CaSe<sub>2</sub>Sn [P4/mmm, tetragonal] by PET-MAD-S 1.6 (machine-learned potential) => elastic stiffness c44 20.12 GPa, VRH Poisson's ratio 0.264, polycrystalline P-wave velocity 4.321 km/s, aggregate shear-wave velocity V<sub>S</sub> 2.448 km/s, elastic-constant Debye temperature T<sub>D</sub> 270.7 K
GaGeSb [R-3m, rhombohedral] by MACE-MPA-0 (machine-learned potential) => elastic stiffness c44 16.08 GPa, VRH Poisson's ratio 0.317, Vickers hardness (empirical model) 3.060 GPa, polycrystalline P-wave velocity 3.805 km/s, aggregate shear-wave velocity V<sub>S</sub> 1.969 km/s, elastic-constant Debye temperature T<sub>D</sub> 216.2 K
Au<sub>4</sub>LaSn [P6/mmm, hexagonal] by PET-OMat-S (machine-learned potential) => elastic stiffness c44 10.17 GPa, VRH Poisson's ratio 0.425, polycrystalline P-wave velocity 2.800 km/s, aggregate shear-wave velocity V<sub>S</sub> 1.009 km/s, elastic-constant Debye temperature T<sub>D</sub> 120.5 K
HfPdZn2 [F-43m] by DFT-LDA => elastic stiffness c44 61.14 GPa, VRH Poisson's ratio 0.418